Simulation summary

At the PET-OMat-S (machine-learned potential) level, a neutral Ge-on-Si antisite (site 1 of 2) in GeSi2N4 in P21/m (28-atom cell, from the pure elements) shows a ΔEf of 2.6 eV.

At the DFT-r2SCAN level, the neutral magnesium vacancy in rutile magnesium difluoride in P42/mnm (24-atom simulation cell, Mg-rich chemical potentials) shows a ΔEf of 14.0 eV.

According to DFT-r2SCAN, a neutral Al vacancy (site 2 of 2) in In2GaAl3P6 in Cm (36-atom cell, from the pure elements) (remark: doubtful: it includes the strain energy of another functional's geometry) has a ΔEf of 5.5 eV.

At the DFT (LDA) level, a neutral N vacancy in wurtzite AlN in P63mc (36-atom cell, Al-rich) shows a ΔEf of 3.2 eV.

At the DFT-PBEsol level, a neutral cobalt-on-iridium antisite in IrCoNiSi6 in Imm2 (36-atom host supercell, chemical potentials taken from the elemental phases) shows a ΔEf of 0.0 eV.

At the DFT-PBE level, the neutral arsenic vacancy (site 1 of 3) in In2Ga2PAs3 in Pmm2 (32-atom host supercell, chemical potentials taken from the elemental phases) shows a ΔEf of 2.5 eV.

At the SevenNet-0+D3(BJ) (machine-learned potential) level, the neutral oxygen vacancy (site 5 of 5) in K2TaNbO6 in Pm (30-atom host supercell, chemical potentials taken from the elemental phases) shows a ΔEf of 4.9 eV.

According to DFT-PBEsol, the neutral silicon vacancy (site 2 of 5) in GeSi4 in Cm (30-atom simulation cell, Si-rich chemical potentials) (remark: doubtful) has a ΔEf of 3.4 eV.

According to PET-MAD-S 1.6 (machine-learned potential), a neutral Si vacancy (next to 3 Ge and 1 Sn) in Sn3Ge3Si4 in Cm (30-atom cell, from the pure elements) has a ΔEf of 2.2 eV.

According to rev-vdW-DF2, the neutral boron vacancy in Ga2BAs3 in P3m1 (24-atom host supercell, chemical potentials taken from the elemental phases) (remark: doubtful: it includes the strain energy of another functional's geometry) has a ΔEf of 0.2 eV.

At the DFT-PBE level, a neutral indium-on-scandium antisite in Sc3InN4 in Pm-3m (32-atom host supercell, chemical potentials taken from the elemental phases) shows a ΔEf of 4.5 eV.